Simulation summary

r2SCAN with semicore states predicts that an O atom (bonded to 3 In and 1 Zn at 2.08 to 2.24 Å) in InGaZnO4 (amorphous, quench rate = 270 K/ps) (quenched sample no. 2, free of defects) (remark: such values missed their lab check; a learned potential made the glass) has a ¹⁷O quadrupolar coupling constant C_Q of 3.81 MHz.
DFT-r2SCAN predicts that an O atom (bonded to 1 In, 1 Ga and 2 Zn; 3.20 Å from the defect) at an O vacancy holding one H (charge +1; as H on metal; the missing O was bonded to 3 In and 1 Zn; nearest metals In at 2.0 Å, In at 2.2 Å, Zn at 2.3 Å, In at 2.4 Å and Zn at 3.2 Å) in non-crystalline In–Ga–Zn oxide with [In]:[Ga]:[Zn] = 4:1:1 (remark: such values missed their lab check; a learned potential made the glass) has a ¹⁷O quadrupolar coupling constant C_Q of 2.20 MHz and an asymmetry parameter η of the electric field gradient tensor of 0.73.
LAK on r2SCAN geometries predicts that an O atom (bonded to 2 In and 2 Zn; 2.71 Å from the defect) at interstitial H (charge -1; as H on metal; nearest metals In at 1.8 Å, In at 2.0 Å, In at 2.9 Å, Zn at 3.0 Å and Zn at 3.0 Å) in non-crystalline In–Ga–Zn oxide with [In]:[Ga]:[Zn] = 1:1:2 (remark: such values missed their lab check; a learned potential made the glass; usually not the lowest form at this charge; includes a lasting rearrangement of the glass) has a ¹⁷O quadrupolar coupling constant C_Q of -2.78 MHz.
r2SCAN with semicore states predicts that an O atom (bonded to 4 In at 2.11 to 2.34 Å) in a-InGaO (In:Ga = 3:1) (quenched sample no. 3, free of defects) (remark: such values missed their lab check; a learned potential made the glass) has a ¹⁷O quadrupolar coupling constant C_Q of 1.49 MHz.
DFT-r2SCAN predicts that an O atom (bonded to 4 In; 2.74 Å from the defect) (the lower in coupling of 2 such) at an O vacancy holding one H (charge +1; as H on metal; the missing O was bonded to 4 In; nearest metals In at 2.2 Å, In at 2.2 Å, In at 2.3 Å, In at 2.3 Å and In at 3.4 Å) in non-crystalline In–Ga–Zn oxide with [In]:[Ga]:[Zn] = 10:1:1 (remark: such values missed their lab check; a learned potential made the glass) has a ¹⁷O quadrupolar coupling constant C_Q of -1.48 MHz and an asymmetry parameter η of the electric field gradient tensor of 0.88.
LAK on r2SCAN geometries predicts that an O atom (bonded to 1 In and 2 Ga; 2.78 Å from the defect) at an O vacancy (charge 0; the missing O was bonded to 1 In, 2 Ga and 1 Zn; nearest metals Ga at 1.6 Å, In at 1.7 Å, Ga at 2.5 Å, Zn at 2.6 Å and In at 3.8 Å) in non-crystalline In–Ga–Zn oxide with [In]:[Ga]:[Zn] = 1:2:1 (remark: such values missed their lab check; a learned potential made the glass) has a ¹⁷O quadrupolar coupling constant C_Q of 4.56 MHz.
DFT-r2SCAN gives an O atom (bonded to 1 In, 1 Ga and 2 Zn; 2.83 Å from the defect) at an O vacancy (charge +2; the missing O was bonded to 2 In, 1 Ga and 1 Zn; nearest metals Ga at 2.1 Å, Zn at 2.4 Å, In at 2.4 Å, In at 2.6 Å and Ga at 3.2 Å) in non-crystalline In–Ga–Zn oxide with [In]:[Ga]:[Zn] = 2:1:2 (remark: such values missed their lab check; a learned potential made the glass) a ¹⁷O quadrupolar coupling constant C_Q of 3.76 MHz and an asymmetry parameter η of the electric field gradient tensor of 0.87.
HSE06 on r2SCAN geometries gives an O atom (bonded to 3 In; 3.42 Å from the defect) at interstitial H (charge +1; as a hydroxyl; nearest metals In at 2.5 Å, In at 2.6 Å, In at 2.7 Å, In at 2.8 Å and In at 3.0 Å) in In2O3 in the amorphous phase (remark: such values missed their lab check; a learned potential made the glass) a ¹⁷O quadrupolar coupling constant C_Q of 5.90 MHz.
HSE06 on r2SCAN geometries gives an O atom (bonded to 4 Zn; 4.00 Å from the defect) at interstitial H (charge -1; as a hydroxyl; nearest metals Zn at 2.5 Å, In at 2.5 Å, Zn at 2.6 Å, Zn at 2.6 Å and In at 2.7 Å) in non-crystalline In–Ga–Zn oxide with [In]:[Ga]:[Zn] = 1:1:4 (remark: such values missed their lab check; a learned potential made the glass; it may ionize in a larger cell; metals trap two of the electrons, and in HSE06 such forms are almost never as stable as charge +1; includes a lasting rearrangement of the glass; the sign means little, as η is near 1) a ¹⁷O quadrupolar coupling constant C_Q of -2.37 MHz.
DFT-r2SCAN gives an O atom (bonded to 1 In and 2 Ga; 3.79 Å from the defect) at an O vacancy holding one H (charge -1; as H on metal; the missing O was bonded to 3 Ga; nearest metals Ga at 1.6 Å, Ga at 1.8 Å, Ga at 2.1 Å, Ga at 3.4 Å and Ga at 3.6 Å) in non-crystalline In–Ga–Zn oxide with [In]:[Ga]:[Zn] = 1:3:2 (remark: such values missed their lab check; a learned potential made the glass; metals trap two of the electrons, and in HSE06 such forms are almost never as stable as charge +1) a ¹⁷O quadrupolar coupling constant C_Q of -3.50 MHz and an asymmetry parameter η of the electric field gradient tensor of 0.87.
DFT-r2SCAN predicts that an O atom (bonded to 2 In and 2 Zn at 1.99 to 2.18 Å) (the higher in coupling of 2 such) in a-InZnO (In:Zn = 1:3) (quenched sample no. 3, free of defects) (remark: such values missed their lab check; a learned potential made the glass) has a ¹⁷O quadrupolar coupling constant C_Q of 1.55 MHz and an asymmetry parameter η of the electric field gradient tensor of 0.71.